Simulation summary

The reaction Zn-O + NH3 → Zn-NH2 + H-O of one molecule with one Zn-O bond in amorphous InGaZnO4 (at one 2.01 Å bond picked as typical, with the attacked Zn bonded to 4 O, and the leaving O to 2 Zn and 2 In at angles of 107°, 118° and 127° to the bond, in the product) was studied in r2SCAN+rVV10 (remark: a learned potential made the glass; other bonds change too; the molecule falls apart with next to no barrier), where its Zn···O separation of the attacked centre and the leaving atom equals 3.19 Å, its Zn(attacked)–N(molecule) distance equals 2.06 Å, its separation between the incoming molecule's N and the transferred H equals 2.67 Å and its O···H distance (leaving atom to transferred atom) equals 0.99 Å.